Simulation summary

formula & functional & remark & activation energy (E$_{a}$) relative to the adsorbed reactant state [eV] \\
\hline
the reaction MoHCl3* → MoCl3* + H* on Mo(110) & optB88-vdW//rev-vdW-DF2 & the same calculation in rev-vdW-DF2 missed its lab check; further bonds break past the saddle & 0.69 \\